Simulation summary

Crystal & Symmetry & System & Method & Remark & Transverse orbital magnetoresistance ratio averaged over three axes for field times mean free path of 100 T nm [%] & Transverse orbital magnetoresistance ratio averaged over three axes for field times mean free path of 1000 T nm [%] & Orbital magnetoresistance with field parallel to current (average of three axes, B times mean free path = 100 T nm) [%] & Orbital magnetoresistance with field parallel to current (average of three axes, B times mean free path = 1000 T nm) [%] \\
\hline
InHg & R3̄m, #166 & r2SCAN-optimized geometry & r²SCAN + spin-orbit coupling + Boltzmann transport with a constant mean free path & not checked against measurements & 0.94 & 27 & 0.54 & 20 \\
Mg3TiNi2 & Fd-3m & r2SCAN structure & r²SCAN + Boltzmann transport with a constant mean free path & not checked against measurements & 1.5 & 42 & 0.67 & 18 \\